DFT results

1. adsorbate-free Rh (111) facet, surface Rh atom (bonded to 9 Rh, and to N and Hf of the adsorbate; 0.2 Å above the adsorbate-free surface's top heavy atom; one of 3 alike) beside intact adsorbed Hf(NMe2)4, coverage 1.01 × 10¹⁴ cm⁻²: RPBE ΔSCF on r²SCAN+rVV10 geometries (remark: its lab check passed, but had no case like this) Rh 3d5/2 BE (vs. E_F, one-point calibration to experiment) 307.14 eV, Rh 3d5/2 chemical shift referenced to the substrate's own Rh 3d5/2 line -0.08 eV